amorphous indium gallium zinc oxide with an atomic ratio of In:Ga:Zn = 1:3:6, Zn atom (bonded to 4 O at 1.90 to 2.10 Å), quenched structure 8, no defects by DFT-r2SCAN (remark: such values missed their lab check; a learned potential made the glass) -> ⁶⁷Zn quadrupole coupling constant (C_Q) -19.9 MHz, electric-field-gradient (EFG) asymmetry η 0.67
aluminum and tungsten co-doped HfO2, monoclinic P21/c polymorph, 12.5% and 6.25% of cation sites respectively, cell and ions relaxed to zero stress, single Hf26Al4W2O64 SQS cell by DFT (LDA) (remark: not checked against measurements) -> total energy difference with respect to the polar Pca2_1 polymorph -66.7 meV per formula unit
titanium in P63/mmc, No. 194, freestanding NW (wire axis ∥ [0001], D = 1.07 nm), 24-atom repeat unit by DFT-r2SCAN (remark: magnetic here, unlike the bulk, perhaps spuriously; functionals differ widely on its moments) -> density of states at the Fermi level 0.818 states/(eV atom)
amorphous oxide of In and Ga in the atomic ratio 1:5, Ga atom (bonded to 5 O; 3.50 Å from the defect) at an O vacancy with two H 4.2 and 7.2 Å away (charge +2; as one H on metal and a hydroxyl; the missing O was bonded to 3 Ga; the metals nearest to the vacant site are Ga at 1.9 Å, Ga at 2.2 Å, Ga at 2.3 Å, Ga at 3.0 Å and Ga at 3.0 Å) by DFT-r2SCAN (remark: such values missed their lab check; a learned potential made the glass) -> ⁷¹Ga quadrupolar coupling constant C_Q 16.0 MHz, electric-field-gradient (EFG) asymmetry η 0.74
freestanding ZrO2 membrane with (001) faces and 6 cation layers, derived from the monoclinic P21/c polymorph, 2 × 1 lateral supercell, no passivation, Y_Zr ×2 and V_O ×1 per 54 Å² cell, dopants in the outermost cation plane by PBEsol on r2SCAN+rVV10 geometries (remark: the same calculation in r2SCAN+rVV10 missed its lab check; the doped film is only metastable with the dopants in the middle) -> yttrium segregation energy with respect to the slab center (negative values favor segregation) -0.496 eV per Y
hydroxylated bixbyite Y2O3(111) surface with 3.1 bridging OH groups per nm², In atom (in C2H6In; bonded to 2 C, and to 2 O of the surface) of the adsorbed product of the step O-H* + InMe3 → O-InMe2* + CH4, areal coverage of 0.52 per square nanometer by r2SCAN+rVV10 (remark: the product may have lower forms) -> min. In-C bond distance 2.17 Å, d_max(In–C) 2.18 Å, shortest adsorbate–surface In–O distance 2.21 Å, max. In-O bond length (adsorbate-substrate) 2.23 Å, height z (z = 0 at the top heavy atom of the adsorbate-free surface) 1.3 Å
Si₂O≡Si• defect at the SiO2/Si0.75Ge0.25(001) interface, Si0.75Ge0.25 pseudomorphic to Si, 0.7 Å into the Si0.75Ge0.25 from interface 2, total charge +1, reaction: Si-H → bare Si + H on a nearby anion by DFT-r2SCAN (remark: one path at one site in one model; the end is hardly a minimum; the same calculation in HSE06 missed its lab check) -> relative energy of the final state, referenced to the neutral passivated site and a Si0.75Ge0.25 VBM hole 2.13 eV
amorphous La2O3, one He atom, at one cell's lowest site, centred 2.62 Å from the nearest atom of the undisturbed glass, closest contact He to O 2.68 Å by rev-vdW-DF2 on r2SCAN+rVV10 geometries (remark: not checked against measurements; a learned potential made the glass) -> energy of solution from the gas phase (negative if energetically favourable) 0.20 eV
α-cristobalite SiO2(101) with 4.9 single silanols per nm², reaction O-WF5* + BH3 → O-WHF4* + BH2F (ligand swap with a co-reactant; following O-H* + WF6 → O-WF5* + HF; the grafted W is bonded to one O of the surface), 1.63 nm² cell by ωB97M-V//r2SCAN+rVV10 (remark: not checked against measurements) -> precursor-state adsorption energy before reaction (negative = bound) -0.83 eV, E_rxn (separated products vs. separated reactants) 0.06 eV, reaction energy ΔE, separated reactants → separated products, at the most favorable site found -0.05 eV, E_rxn with the gaseous product still adsorbed, relative to the separated reactants -0.51 eV, desorption energy of the gas-phase product 0.57 eV
self-supporting (101)-cut sheet of tetragonal anatase (I41/amd) TiO2 made up of 6 layers of cations, 2×1 cell, bare, La–F codoped (1 La for Ti, 1 F for O) per 39 Å² cell, dopants in the second cation layer by r2SCAN+rVV10 (remark: not checked against measurements; the k-mesh can miss a band edge) -> E_vac − E_VBM at the surface closest to the dopants 7.02 eV, VBM depth below the far-side vacuum level 7.67 eV, electron affinity (EA) at the face closest to the dopants 4.52 eV, E_vac − E_CBM at the far surface 5.17 eV, calculated band gap (counting any surface states) 2.5 eV
amorphous HfO2 on an amorphous InGaZnO4 substrate, O atom (bonded to 1 H at 0.97 Å and 3 Hf at 2.21 to 2.41 Å; bonded to the added H; 2.9 Å into the amorphous HfO2 from the interface) at interstitial H (charge +1; 3.3 Å into the amorphous HfO2 from the interface) in a stack by r2SCAN ΔSCF on HSE06 geometries (remark: atoms' shifts narrowly missed their lab check; one small model of the interface) -> O 1s XPS peak shift toward higher binding energy from the average position inside the amorphous HfO2 before the defect is introduced 2.53 eV
cubic gallium(III) arsenide, C–Ga defect pair (C_As–Ga_As), defect charge of -1 by DFT-r2SCAN (remark: such values missed their lab check, which had only other elements; one k-point can split like atoms by about 0.3 eV) -> Ga 2p binding energy shift relative to defect-free bulk in the initial-state approximation (single atom 1.4 Å from the defect centre) 0.12 eV, Ga 2p binding energy shift relative to defect-free bulk in the initial-state approximation (single atom 2.1 Å from the defect centre) -1.01 eV, initial-state chemical shift of the Ga 2p binding energy with respect to the defect-free host, averaged over 2 atoms located 2.9 Å from the center of the defect -0.27 eV, initial-state chemical shift of the Ga 2p binding energy with respect to the defect-free host, averaged over 2 atoms located 3.0 Å from the center of the defect -0.74 eV, Ga 2p binding energy shift relative to defect-free bulk in the initial-state approximation (single atom 4.0 Å from the defect centre) -0.19 eV, Ga 2p binding energy shift relative to defect-free bulk in the initial-state approximation (single atom 4.2 Å from the defect centre) -0.86 eV
conversion of 5 TiF4 and 24 SiH2Cl2 gas molecules into one formula unit of solid Ti5Si3 plus 5 SiF4, 16 SiHCl3 and 16 H2 in the gas phase by RPBE//rev-vdW-DF2 (remark: this method missed its lab check, putting depositions too far uphill) -> ZPE-uncorrected reaction energy (electronic energies only) -0.82 eV, Gibbs free energy of reaction at 200 °C and 1 bar partial pressure of each gas -3.37 eV, Gibbs free energy of reaction at 300 °C and 1 bar partial pressure of each gas -3.79 eV, Gibbs free energy of reaction at 400 °C and 1 bar partial pressure of each gas -4.27 eV
bare (-111)-oriented monoclinic HfO2 surface, ordered monolayer of the carboxylic acid C8H8O2 (R-COOH → RCOO* + H*, R = benzyl, H* on a surface anion), 2-molecule cell, 4.58 molecules/nm² by optB88-vdW on rev-vdW-DF2 geometries (remark: this kind of calculation missed its lab check; such changes were mostly too negative) -> coating-induced vacuum level shift without band bending -0.91 eV
vanadium aluminum carbide in P63/mmc, No. 194, Pd diffusing by the vacancy mechanism, substitutional on the Al site, paired with V_Al by optB86b-vdW on r2SCAN geometries (remark: the same calculation in r2SCAN missed its lab check; diffusion in real samples may be far faster) -> activation energy of diffusion with equilibrium vacancies, referenced to bulk Al 3.81 eV
clean Si0.75Ge0.25(001)-2×1, band of the Si-P stretch of PH2 bonded to Si (mixed with the motion of the slab's own bonds; one mode per cell) at the reacting site after the step PH3(g) → PH2* + H* (at the two atoms of one dimer (bare Si and bare Si)), simulation cell of 2.4 nm² by r2SCAN+rVV10 (remark: not checked against measurements; the product may have lower forms) -> absolute IR intensity A per cell (E-field perpendicular to the surface) 2.5 km/mol
a-In2O3, O atom (bonded to 3 In; 3.91 Å from the defect) at interstitial H (charge -1; as a hydroxyl; nearest metals In at 2.6 Å, In at 2.7 Å, In at 2.8 Å, In at 3.5 Å and In at 3.6 Å) by DFT-r2SCAN (remark: such values missed their lab check; a learned potential made the glass; the structure isn't a minimum in HSE06; it may ionize in a larger cell; metals trap two of the electrons, and in HSE06 such forms are almost never as stable as charge +1; includes a lasting rearrangement of the glass) -> C_Q(¹⁷O) 5.69 MHz, electric-field-gradient (EFG) asymmetry η 0.23
short-circuited RuO2(101)/P4mm-PbZr0.5Ti0.5O3(001)/RuO2(101) heterostructure with O-terminated RuO2 at both interfaces, 11 cation planes thick, ending in (Zr,Ti)O2, ordered alloy, rutile RuO2 strained to fit the film, abrupt single-domain model by r2SCAN+rVV10 (remark: the same calculation in HSE06 missed its lab check; the electrode is strained by up to 5.5%; an electrode reconstructed; sensitive to spin) -> conduction-band offset from the electrode Fermi level (P away from the interface) 2.35 eV, electron Schottky barrier height with polarization pointing toward the interface 1.17 eV, p-type SBH (polarization away from the interface) 0.49 eV, hole barrier height for polarization directed toward the interface 1.67 eV
WSi2 in I4/mmm, Ir migration by the vacancy mechanism, on W's site, paired with a vacancy of W, rich limits set by the pure elements or spontaneous vacancies, ignoring other compounds by RPBE on r2SCAN geometries (remark: the same calculation in r2SCAN missed its lab check; may not be converged with the cell's size; an upper bound; diffusion in real samples may be far faster) -> Q with thermal equilibrium vacancies (W-rich limit) 8.77 eV, Q with thermal equilibrium vacancies (Si-rich limit) 7.86 eV
wurtzite beryllia, Mg-for-Be substitution (Mg_Be), zero net charge by HSE06 (partly with r2SCAN force constants) + T-matrix (remark: not checked against measurements) -> minimum resonant phonon-scattering frequency, sharp or broad, from the phase shifts δ(ω) 6.8 THz
oxygen vacancy in a stack of (001)-oriented monoclinic HfO2 between two Ti3AlC(001) electrodes, in monoclinic HfO2, 6.7 Å from the outermost electrode layer at interface 2, site with 4 Hf nearest neighbours, areal density 7.5×10¹³ cm⁻² by LAK (remark: one site in one model) -> charge state at the electrode Fermi level 0.00 e, Bader electron transfer from the defect to the electrode 0.01
aqueous conversion of [VO(C6H5O7)(OH)(H2O)]⁻ (distorted octahedral, singlet, ligand bound by 1 alcohol O and 2 carboxyl O, protonated at carboxyl O) to [VO(C6H6O7)(OH)2]⁻ (trigonal bipyramidal, singlet, ligand bound by 1 alcohol O and 1 carboxyl O, protonated at carboxyl O ×2), balanced by liquid water; ligand, in any protonation state: citrate by r2SCAN-D4/SMD//B3LYP-D4 with no outer waters (remark: not checked against measurements) -> ΔG⦵ at 25 °C 8.1 kJ/mol
Ni substituting for Co at the coincidence interface of Si-terminated CoSi2(111) with β-Si3N4(0001), solute coverage 1 atom per 0.49 nm², 4:1 coincidence cell, 0° rotation, Si3N4 strained -1.2% and -1.2% by DFT-PBEsol (remark: the same calculation in r2SCAN missed its lab check; an idealized interface, with no sites tried inside the Si3N4; depends on the coverage, as the cell is narrow; the fracture surfaces are metastable) -> Δ(2γ_int) per solute atom in the Rice-Wang model, solute on the CoSi2 fracture surface (negative = embrittling) -0.03 eV
hafnium mononitride in Fm-3m, No. 225, self-supporting film (orientation (100), thickness 0.9 nm), 4-layer slab at 300 K, current in the [001] direction by DFT-r2SCAN (remark: not checked against measurements) -> ballistic conductance per unit width 11.6 G₀/nm, Sharvin conductance per unit area 0.998 ×10¹⁵ S/m², ballistic conductance per unit area normalised by its bulk value 0.932, conductivity normalised by its bulk value at the same constant τ 0.727